{"compound": "reaction CuCl* → Cu* + Cl* on Al-terminated θ-CuAl2(001) precovered with 21.9 Cu per nm²", "system": "1.46 nm² cell", "method": "rev-vdW-DF2", "remark": "this method missed its lab check on clean surfaces' barriers; the layer has a lower arrangement that the search missed; the surface itself rearranges; the layer rearranges into a lower form than its reference; the layer is metastable; no saddle was found on the path; a reactant or product has no intact minimum; the top lies below the separated reactants or products", "top of the proposed energy profile, with the gas-phase reactant as the zero of energy [eV]": -3.22}
{"compound": "CO2* decomposition into CO* and O* on molybdenum (110) precovered with 7.1 CO nm⁻²", "system": "1.12 nm² cell", "method": "RPBE//rev-vdW-DF2", "remark": "any barrier to entering the layer is left out; no saddle, as the path falls straight to the products", "top of the proposed energy profile, with the gas-phase reactant as the zero of energy [eV]": 0.08}
{"compound": "reaction H2* → 2 H* on N-terminated ε-TaN(10-11)", "method": "RPBE//rev-vdW-DF2", "remark": "it probably has a faster way to split; no saddle, as the path falls straight to the products; a reactant or product has no intact minimum", "top of the proposed energy profile, with the gas-phase reactant as the zero of energy [eV]": -0.36}
{"compound": "Si2H6(a) → SiH3SiH2(a) + H(a) on the Ir(111) surface with a preadsorbed fluorine density of 7.8 atoms/nm²", "system": "1.03 nm² cell", "method": "RPBE//rev-vdW-DF2", "remark": "no saddle was found on the path; a reactant or product has no intact minimum; further bonds break past the saddle", "top of the proposed energy profile, with the gas-phase reactant as the zero of energy [eV]": -0.07}
{"compound": "reaction O2* → 2 O* on Ru(0001) precovered with 2.9 tmm per nm²", "system": "1.02 nm² cell, tmm: trimethylenemethane", "method": "rev-vdW-DF2", "remark": "this method missed its lab check on clean surfaces' barriers; any barrier to entering the layer is left out; no saddle, as the path falls straight to the products; the top lies below the separated reactants or products", "top of the proposed energy profile, with the gas-phase reactant as the zero of energy [eV]": -2.34}
{"compound": "the reaction Br2* → 2 Br* on Mo/Si-terminated tetragonal MoSi2(110)", "method": "r2SCAN+rVV10//rev-vdW-DF2", "remark": "the same calculation in rev-vdW-DF2 missed its lab check; no saddle, as the path falls straight to the products; a reactant or product has no intact minimum", "top of the proposed energy profile, with the gas-phase reactant as the zero of energy [eV]": -3.57}